* Sc₈CN₃S₄ (R3̄m): r2SCAN meta-GGA bare conduction-electron plasma energy E_p 4.21 eV, lowest principal unscreened plasma frequency 3.33 eV, lowest volume plasmon energy E_p 19.64 eV, total solar absorptance of an opaque surface 61 %, T_vis of a 10 nm film 66 %, width of the hyperbolic frequency range 0.34 eV
* Sr₄AuBi₂Sb₂ (C2/m): r²SCAN+rVV10 bare conduction-electron plasma energy E_p 1.85 eV, lowest principal unscreened plasma frequency 0.37 eV, lowest volume plasmon energy E_p 10.98 eV, threshold photon energy ħω_ib for interband absorption 0.53 eV, total solar absorptance of an opaque surface 59 %, T_vis of a 10 nm film 26 %
* Cu₂Ga (P6̄2m): r2SCAN meta-GGA bare conduction-electron plasma energy E_p 7.30 eV, lowest principal unscreened plasma frequency 6.04 eV, lowest volume plasmon energy E_p 14.69 eV, localized surface plasmon resonance quality factor −ε_1/ε_2 at 633 nm 0.41, total solar absorptance of an opaque surface 30 %, T_vis of a 10 nm film 23 %
* Ti4Se5S (C2/m): r2SCAN meta-GGA bare conduction-electron plasma energy E_p 2.43 eV, lowest principal unscreened plasma frequency 1.29 eV, lowest volume plasmon energy E_p 20.25 eV, localized surface plasmon resonance quality factor −ε_1/ε_2 at 633 nm 0.04, total solar absorptance of an opaque surface 51 %, T_vis of a 10 nm film 42 %
* CaCuAl (P6̄2m): r2SCAN meta-GGA bare conduction-electron plasma energy E_p 4.97 eV, lowest principal unscreened plasma frequency 4.82 eV, lowest volume plasmon energy E_p 12.66 eV, localized surface plasmon resonance quality factor −ε_1/ε_2 at 633 nm 0.32, total solar absorptance of an opaque surface 35 %, T_vis of a 10 nm film 30 %
* Sr₂Ni₆B (Fm3̄m): r2SCAN meta-GGA bare conduction-electron plasma energy E_p 3.37 eV, lowest volume plasmon energy E_p 13.06 eV, total solar absorptance of an opaque surface 46 %, T_vis of a 10 nm film 25 %, mean imaginary dielectric constant ε₂ due to interband transitions at wavelengths of 800 to 2500 nm 32
* AuTi3N2 (P63/mmc): r2SCAN meta-GGA bare conduction-electron plasma energy E_p 4.05 eV, lowest principal unscreened plasma frequency 3.83 eV, lowest volume plasmon energy E_p 3.83 eV, width of the transparent region above the plasmon frequency 0.00 eV, localized surface plasmon resonance quality factor −ε_1/ε_2 at 633 nm 0.18, total solar absorptance of an opaque surface 38 %
* Yb2Au (Pnma): r2SCAN meta-GGA bare conduction-electron plasma energy E_p 2.32 eV, lowest principal unscreened plasma frequency 1.88 eV, lowest volume plasmon energy E_p 4.04 eV, width of the transparent region above the plasmon frequency 0.00 eV, localized surface plasmon resonance quality factor −ε_1/ε_2 at 633 nm 0.24, total solar absorptance of an opaque surface 39 %